First-principles data

| compound | symmetry | system | expt. | theory | remark | calculated band gap [eV] |
|---|---|---|---|---|---|---|
| hexagonal Hf<sub>5</sub>Zr(11-20) slab | P-6m2, hexagonal | slab thickness = 4.7 Å | - | DFT-PBEsol | - | 0.0 |
| tetragonal H<sub>2</sub>Li<sub>8</sub>NP | I-4, tetragonal | - | - | LDA (VWN) | - | 1.4 |
| rhombohedral MnNi | R-3m, rhombohedral | - | MnNi (L1_0, P4/mmm): band gap 0 eV (a metal, no gap) | DFT (r2SCAN) | doubtful | 0.0 |
| monoclinic Lu<sub>2</sub>NbO<sub>8</sub>Ta | P2, monoclinic | - | - | hybrid DFT (HSE06) | - | 5.1 |